Computed values

spin-polarized r2SCAN+rVV10 on geometries relaxed without spin predicts that a shorted capacitor of tetragonal (P4mm) BaTiO3 (001) between RuO2-ended SrRuO3(001) electrodes (17 cation planes thick, ending in BaO, at -2% biaxial strain, cubic perovskite SrRuO3 strained to fit the film, abrupt single-domain model) (remark: the same calculation in HSE06 missed its lab check; sensitive to spin; carriers spilled into the film in r2SCAN+rVV10, so barriers and fields reflect a pinned band edge, not the interface) has an electron barrier (interface that the polarization points away from) of 1.21 eV, an electron barrier (interface that the polarization points toward) of 0.06 eV, a hole barrier (interface that the polarization points away from) of 1.05 eV and a hole barrier (interface that the polarization points toward) of 2.21 eV.
DD-PBE0 on HSE06 geometries gives aluminum-site phosphorus in aluminum nitride AlN (charge -3, spin 1/2, about C1 symmetry, nucleus: Al with 4 N at 1.85 to 1.90 Å, 4.67 Å from the atom with the most spin) (remark: this charge is never the stable one) a quadrupole coupling eQVzz/h of ²⁷Al of -3.16 MHz and a net spin on the atom (in its Voronoi cell) of 0.006 electrons.
DFT-r2SCAN predicts that near-interface oxygen vacancy in a-HfO₂/a-In₃GaZn₂O₈ (2.8 Å into the amorphous In3GaZn2O8 from interface 2, total charge +1, reaction: H in the O vacancy → the vacancy + H on a nearby anion) (remark: one path at one site in one model; the reactants have a lower arrangement; the products have a lower arrangement; only H's modes are counted; not checked against measurements) has a zero-point correction to the forward barrier (with hydrogen) of -0.055 eV, a zero-point correction to the forward barrier (with deuterium) of -0.039 eV, a zero-point correction to the reverse barrier (with hydrogen) of -0.201 eV, a zero-point correction to the reverse barrier (with deuterium) of -0.143 eV, a zero-point correction to the reaction energy (with hydrogen) of 0.147 eV and a zero-point correction to the reaction energy (with deuterium) of 0.104 eV.
r2SCAN+rVV10 predicts that the 180° domain wall on (100) in polar orthorhombic (Pca21) ZrO2 (with the tetragonal pattern kept and the polar layers shifted by half a cell, strained across the polar axis by +1.5% along a and 0% along b) has a mean bond length of Zr (inside a domain) of 2.168 Å and a mean bond length of Zr (at the wall) of 2.179 Å.
optB88-vdW//rev-vdW-DF2 gives the CHCHCHCCO/Cu(111) adsorption system (remark: the same calculation in rev-vdW-DF2 missed its lab check) a formation energy (against CH4(g), H2O(g) and H2(g)) of 7.97 eV.
DFT-r2SCAN predicts that a Zn atom (bonded to 4 O at 1.90 to 2.04 Å) in amorphous In-Ga-Zn-O (In:Ga:Zn = 2:1:3) (sample 2, generated by quenching, no defect introduced) (remark: such values missed their lab check; a learned potential made the glass) has a quadrupole coupling C_Q of ⁶⁷Zn of -18.2 MHz and a field-gradient asymmetry η of 0.63.
CCSD(T)//ωB97X-D3(BJ) gives CuS(g) + e⁻ → Cu⁻(g) + S(g) (remark: not checked against measurements) a thermochemical threshold energy at 0 K of 1.64 eV.
PBE0-D3(BJ)/SMD//B3LYP-D4 gives the aqueous reaction of H₃PO₄ with Si(OH)₃-OB(OH)₂ (a model cluster for borosilicate glass) that breaks the Si–O bond (3 extra explicit H2O, [etchant] = 1 M, associative pathway) (remark: this method missed its lab check) a Gibbs energy barrier at 25 °C (largest rise from the reactants or any minimum reached first) of 57.7 kJ/mol and a log10 of the Eyring rate per bond in s⁻¹ (25 °C, 1 mol/L of etchant) of 2.7.
CCSD(T)//ωB97X-D3(BJ) predicts that the gas-phase reaction e + TaCl₂(NH₂) → NH₂⁺ + TaCl₂ + 2e (remark: not checked against measurements; a ground state's spin is unsure) has a thermochemical threshold energy at 0 K of 15.52 eV.
r2SCAN+rVV10 gives the etch step (*Ge)2(*GeCl)SiCl + Cl(g) → (*Ge)2SiCl2 + *GeCl• (Cl• breaking the Si-Ge dimer bond, from the Si side; Ge in place of three of the site's Si neighbours) on (2×1)-reconstructed Si(100) carrying one Cl on every dimer atom (A = 1.18 nm² per surface cell) (remark: its electronic state is in doubt; other bonds change too; the etchant has already bound at the start; the saddle may be that of another motion; without the halogen atom's spin-orbit coupling) a zero-point correction to the transition-state energy (relative to the separated reactants) of 0.01 eV.
r2SCAN+rVV10//rev-vdW-DF2 gives the Ru(0001) surface reaction H* + AlF* → HF* + Al* (remark: the same calculation in rev-vdW-DF2 missed its lab check; only an estimate, as no saddle converged) an activation barrier from the separately adsorbed reactants of 2.63 eV.
RPBE//rev-vdW-DF2 gives the reaction Al(CH3CH(CH2)CH3)3* + TiI4* → Al(CH3CH(CH2)CH3)3I* + TiI3* on Al-terminated Al3Ti(110) (remark: this method puts whole depositions too far uphill) a reaction energy (each species adsorbed separately) of -0.41 eV.
RPBE on rescaled r2SCAN geometries gives a free-standing 0.66 nm thick (111) film of ZrN (Fm-3m) (5 atomic layers, both faces Zr-terminated, 300 K, current along [1-21]) (remark: not checked against measurements) a ballistic conductance per width (Fermi level shifted by -0.2 eV) of 5.47 G₀/nm, a ballistic conductance per width (Fermi level shifted by -0.1 eV) of 5.82 G₀/nm, a ballistic conductance per width (Fermi level shifted by +0.1 eV) of 3.65 G₀/nm and a ballistic conductance per width (Fermi level shifted by +0.2 eV) of 4.65 G₀/nm.
PBEsol ΔSCF on r2SCAN+rVV10 geometries gives an O atom (in MoO2; bonded to Mo; accepting an H bond from O; one of 2 alike) of the adsorbed product of the step O-H* + O-MoO2Cl* → (O)2MoO2* + HCl (earlier: MoO2Cl2 binds at O-H and loses Cl as HCl) on OH-terminated amorphous InGaZnO₄ (6.9 OH nm⁻²) (adsorbate coverage of 0.86 per nm²) (remark: its lab check passed, but had no case like this; one small patch, and a learned potential made the glass; the surface is metastable, as it has a lower form; the product may have lower forms) a core-level O 1s binding energy (from the vacuum level of the adsorbate-free surface, calibrated to one measured line) of 535.34 eV and a core-level O 1s binding-energy shift (relative to the substrate's own line) of 0.70 eV.
r2SCAN-D4/SMD//B3LYP-D4 predicts that the reaction in which OH⁻, accompanied by N(CH₃)₄⁺, splits the Si–N bond of the silicon nitride model fragment SiF₃-N(SiH₃)₂ in an aqueous medium (associative reaction path, 1 M etchant as a preformed complex, 3 added explicit waters) (remark: this method missed its lab check) has a Gibbs energy of the reactant complex relative to the separated reactants (25 °C) of 24.5 kJ/mol, a Gibbs energy of the intermediate relative to the separated reactants (adduct, 25 °C) of -79.9 kJ/mol, a Gibbs energy of the second transition state relative to the separated reactants (Si-N breaks and 2 H transfers, 25 °C) of -9.3 kJ/mol and a Gibbs energy of the product complex relative to the separated reactants (25 °C) of -103.9 kJ/mol.
DFT-r2SCAN gives the gold thallium antimonide AuTlSb (Pna2₁) (crystal structure from r2SCAN, cell edges c, a, b in order of increasing length) (remark: without dispersion, so weakly bound layers or chains may lie too far apart) a ballistic conductance per area (across the (111) plane) of 0.103 ×10¹⁵ S/m².